Computed values

formula	space group	method	result
YAlGaN3	Cc	PET-OMat-S (machine-learned potential)	isotropic shear modulus μ (Hill approximation) 69.20 GPa; Young's modulus E in the Hill approximation 180.6 GPa; highest Γ-point phonon frequency of the simulation cell 698.7 cm^-1; ΔE_mix vs. Cmc21 YAl2N3 and Cmc21 YGa2N3 -0.477 meV atom⁻¹; polycrystalline Poisson's ratio ν (Hill average) 0.305; longitudinal sound velocity vl (polycrystalline) 7.148 km s⁻¹
Si3Ge2C3	Fmm2	PBEsol	isotropic shear modulus μ (Hill approximation) 117.2 GPa; Young's modulus E in the Hill approximation 281.4 GPa; ΔE_mix vs. P-4m2 Si3Ge and P-4m2 GeC3 -124.2 meV atom⁻¹
HfNb2VO8	Pmmm	PET-OMat-S (machine-learned potential)	isotropic shear modulus μ (Hill approximation) 77.21 GPa; Young's modulus E in the Hill approximation 205.5 GPa; highest Γ-point phonon frequency of the simulation cell 795.3 cm^-1; polycrystalline Poisson's ratio ν (Hill average) 0.331; longitudinal sound velocity vl (polycrystalline) 7.022 km s⁻¹; speed of sound (shear waves, polycrystal) 3.530 km s⁻¹
TaNbCN	P3m1	MACE-MPA-0 (machine-learned potential)	isotropic shear modulus μ (Hill approximation) 107.2 GPa; Young's modulus E in the Hill approximation 286.2 GPa; elastic constant C11 481.3 GPa; elastic constant C12 205.9 GPa; elastic constant C13 162.2 GPa; elastic constant C33 571.9 GPa
Mg2SnZnO4	Cmmm	SevenNet-l3i5 (machine-learned potential)	isotropic shear modulus μ (Hill approximation) 33.70 GPa; Young's modulus E in the Hill approximation 93.53 GPa; highest Γ-point phonon frequency of the simulation cell 490.3 cm^-1; polycrystalline Poisson's ratio ν (Hill average) 0.388; longitudinal sound velocity vl (polycrystalline) 5.917 km s⁻¹; speed of sound (shear waves, polycrystal) 2.534 km s⁻¹
Nb3Al8	C2/m	PET-OMat-S (machine-learned potential)	isotropic shear modulus μ (Hill approximation) 86.93 GPa; Young's modulus E in the Hill approximation 211.9 GPa
Cd2HgF6	Immm	PET-MAD-S 1.6 (machine-learned potential)	isotropic shear modulus μ (Hill approximation) 30.99 GPa; Young's modulus E in the Hill approximation 84.91 GPa; polycrystalline Poisson's ratio ν (Hill average) 0.370; longitudinal sound velocity vl (polycrystalline) 4.496 km s⁻¹; speed of sound (shear waves, polycrystal) 2.043 km s⁻¹; Debye characteristic temperature from elastic data 288.7 K
Hf2TiN2	P2/m	PET-MAD-S 1.6 (machine-learned potential)	isotropic shear modulus μ (Hill approximation) 110.9 GPa; Young's modulus E in the Hill approximation 277.3 GPa; highest Γ-point phonon frequency of the simulation cell 556.5 cm^-1; polycrystalline Poisson's ratio ν (Hill average) 0.250; longitudinal sound velocity vl (polycrystalline) 5.492 km s⁻¹; speed of sound (shear waves, polycrystal) 3.169 km s⁻¹
Pb6SeS5	C2/m	PBE	isotropic shear modulus μ (Hill approximation) 29.42 GPa; Young's modulus E in the Hill approximation 74.18 GPa; polycrystalline Poisson's ratio ν (Hill average) 0.261; longitudinal sound velocity vl (polycrystalline) 3.496 km s⁻¹; speed of sound (shear waves, polycrystal) 1.990 km s⁻¹
AlInN2	P-4m2	PET-OMat-S (machine-learned potential)	isotropic shear modulus μ (Hill approximation) 80.51 GPa; Young's modulus E in the Hill approximation 205.3 GPa; highest Γ-point phonon frequency of the simulation cell 637.1 cm^-1; ΔE_mix vs. F-43m InN and F-43m AlN 62.09 meV atom⁻¹; polycrystalline Poisson's ratio ν (Hill average) 0.275; longitudinal sound velocity vl (polycrystalline) 6.949 km s⁻¹
La7Sc	P-6m2	PET-OMat-S (machine-learned potential)	isotropic shear modulus μ (Hill approximation) 8.28 GPa; Young's modulus E in the Hill approximation 22.34 GPa; highest Γ-point phonon frequency of the simulation cell 113.3 cm^-1; polycrystalline Poisson's ratio ν (Hill average) 0.350; longitudinal sound velocity vl (polycrystalline) 2.462 km s⁻¹; speed of sound (shear waves, polycrystal) 1.184 km s⁻¹
In6SbAs4P	Cm	GFN1-xTB (tight binding)	isotropic shear modulus μ (Hill approximation) 13.82 GPa; Young's modulus E in the Hill approximation 37.73 GPa; highest Γ-point phonon frequency of the simulation cell 323.3 cm^-1; polycrystalline Poisson's ratio ν (Hill average) 0.365; Vickers hardness HV from an empirical formula 2.087 GPa; longitudinal sound velocity vl (polycrystalline) 3.436 km s⁻¹
Cd2Zn3S3Te2	R3m	Stillinger-Weber (force field)	isotropic shear modulus μ (Hill approximation) 33.15 GPa; Young's modulus E in the Hill approximation 87.39 GPa; elastic constant C11 140.3 GPa; elastic constant C12 66.00 GPa; elastic constant C13 49.97 GPa; elastic constant C33 115.4 GPa
TaNbP2	Imm2	PET-MAD-S 1.6 (machine-learned potential)	isotropic shear modulus μ (Hill approximation) 97.84 GPa; Young's modulus E in the Hill approximation 246.4 GPa
Si5Ge3	P-43m	PET-OMAD-S (machine-learned potential)	isotropic shear modulus μ (Hill approximation) 47.07 GPa; Young's modulus E in the Hill approximation 118.0 GPa; elastic constant C11 124.9 GPa; elastic constant C12 57.07 GPa; elastic constant C44 58.62 GPa; polycrystalline Poisson's ratio ν (Hill average) 0.253
ZrTaW2Si8	C222	PET-MAD-S 1.6 (machine-learned potential)	isotropic shear modulus μ (Hill approximation) 126.7 GPa; Young's modulus E in the Hill approximation 303.2 GPa; highest Γ-point phonon frequency of the simulation cell 431.2 cm^-1; ΔE_mix vs. F222 ZrWSi4 and F222 TaWSi4 1.560 meV atom⁻¹